| compound | case | functional | remark | ¹⁷O NMR quadrupolar coupling parameter C_Q [MHz] | asymmetry parameter η of the electric field gradient tensor |
|---|---|---|---|---|---|
| a-InGaZnO4 (low density, 5.24 g/cc) | O atom (bonded to 2 In and 1 Ga; 2.86 Å from the defect) at an O vacancy holding two H (charge +2; as one H on metal and a hydroxyl; the missing O was bonded to 2 Ga and 1 Zn; nearest metals Ga at 1.9 Å, Ga at 1.9 Å, Zn at 2.6 Å, In at 3.6 Å and Ga at 3.8 Å) | r2SCAN | such values missed their lab check; a learned potential made the glass | 4.36 | 0.81 |